First-principles data

Task: estimate the r2SCAN+rVV10 result for ordered InSe0.5S0.5 (space group C2/c).
Answer: DOS effective mass of electrons mde 0.51 m_0, minimum directional electron effective mass 0.14 m_0, heaviest principal electron mass 0.93 m_0, energy of the next band above the CBM at the same k-point, relative to the CBM 0.59 eV, m*_DOS,h 1.11 m_0 and lowest hole effective mass in any crystal direction 0.23 m_0